Computed values

Sr3MgY3S8 (R-3m), neutral C interstitial, 30-atom cell, from the pure elements
functional: DFT-r2SCAN
E_f: 3.4 eV

AuPt3 (R-3m, rhombohedral), V_Au× defect, 36-atom cell, Pt-rich
functional: DFT-PBEsol
remark: doubtful: it relaxed to a cell whose proportions differ from the given one's by over 8%
E_f: 0.7 eV